DFT results

With HSE06, we obtain for Ag3MnF7 [Cm] a theoretical VBM–CBM gap of 2.5 eV.